Computed values

DFT-r2SCAN run on Bi2CdGeO6 (P2_1/c, no. 14) finished: electrons per atom (filled shells, Ge 4s) = 0.5, band centre from the valence band top (filled shells, Ge 4s) = -7.02 eV, electrons per atom (filled shells, Ge 4p) = 1.0, band centre from the valence band top (filled shells, Ge 4p) = -4.04 eV, electrons per atom (filled shells, O 2p) = 5.1, band centre from the valence band top (filled shells, O 2p) = -2.45 eV